DFT (r2SCAN) predicts that Ta4NiB (P4/mcc, #124) has a width of the energy range where the principal components of Re ε differ in sign of 0.00 eV and a mean imaginary part of the interband dielectric function from 800 to 2500 nm of 54.
DFT (r2SCAN) predicts that TbGa3 (P63/mmc, #194) has a width of the energy range where the principal components of Re ε differ in sign of 0.00 eV and a mean imaginary part of the interband dielectric function from 800 to 2500 nm of 38.
DFT (r2SCAN) gives La2Cu5Al12 (R-3m, #166) a width of the energy range where the principal components of Re ε differ in sign of 0.00 eV and a mean imaginary part of the interband dielectric function from 800 to 2500 nm of 65.
DFT (r2SCAN) predicts that ZrNb4Mo5 (P4/mmm, #123) has a width of the energy range where the principal components of Re ε differ in sign of 0.00 eV and a mean imaginary part of the interband dielectric function from 800 to 2500 nm of 39.
DFT (r2SCAN) predicts that CaNi2Al4 (Pnma) has a width of the energy range where the principal components of Re ε differ in sign of 0.00 eV and a mean imaginary part of the interband dielectric function from 800 to 2500 nm of 52.
DFT (r2SCAN) gives Mg6AgZn5 (Cmmm, #65) a width of the energy range where the principal components of Re ε differ in sign of 0.00 eV and a mean imaginary part of the interband dielectric function from 800 to 2500 nm of 57.
DFT (r2SCAN) gives SrZn3In9 (C2/m, #12) a width of the energy range where the principal components of Re ε differ in sign of 0.00 eV and a mean imaginary part of the interband dielectric function from 800 to 2500 nm of 90.
DFT (r2SCAN) gives Mg6PdZn (I4/mmm) a width of the energy range where the principal components of Re ε differ in sign of 0.00 eV and a mean imaginary part of the interband dielectric function from 800 to 2500 nm of 42.
DFT (r2SCAN) gives Sc5Pd2As (I4/mcm, #140) a width of the energy range where the principal components of Re ε differ in sign of 0.00 eV and a mean imaginary part of the interband dielectric function from 800 to 2500 nm of 41.
DFT (r2SCAN) predicts that Ca2Ag3Ga2 (C2/m, #12) has a width of the energy range where the principal components of Re ε differ in sign of 0.00 eV and a mean imaginary part of the interband dielectric function from 800 to 2500 nm of 47.
DFT (r2SCAN) predicts that BaMg2Zn2Ge2 (R-3m, #166) has a width of the energy range where the principal components of Re ε differ in sign of 0.00 eV and a mean imaginary part of the interband dielectric function from 800 to 2500 nm of 19.
DFT (r2SCAN) gives YMg4Ni2 (P42/mnm) a width of the energy range where the principal components of Re ε differ in sign of 0.00 eV and a mean imaginary part of the interband dielectric function from 800 to 2500 nm of 43.
DFT (r2SCAN) predicts that Mg3Ni2PdIn3 (P-62m) has a width of the energy range where the principal components of Re ε differ in sign of 0.00 eV and a mean imaginary part of the interband dielectric function from 800 to 2500 nm of 45.
r2SCAN+rVV10 gives Ag2AuTe2 (C2/m, #12) a width of the energy range where the principal components of Re ε differ in sign of 0.38 eV and a mean imaginary part of the interband dielectric function from 800 to 2500 nm of 14.
DFT (r2SCAN) predicts that BaIn3Sn2 (C2/m) has a width of the energy range where the principal components of Re ε differ in sign of 0.00 eV and a mean imaginary part of the interband dielectric function from 800 to 2500 nm of 38.
DFT (r2SCAN) predicts that Ni3As2Se2 (C2/m, #12) has a width of the energy range where the principal components of Re ε differ in sign of 0.00 eV and a mean imaginary part of the interband dielectric function from 800 to 2500 nm of 47.